Formula; System; Functional; Remark; A_iso(⁴⁷Ti) [MHz]; Titanium-47 axial hyperfine parameter b, defined by A∥ = a + 2b [MHz]
rutile (titanium dioxide); copper at the titanium position, charge -1, spin 1, about D2h symmetry, nucleus: Ti with 6 O at 1.90 to 1.99 Å, 2.92 Å from the atom with the most spin, mean of 2 alike; r²SCAN on HSE06 geometries; "hardly checked against measurements for such a metal; in a test radical the isotropic part was over 25% off the all-electron value"; 1.14; 0.19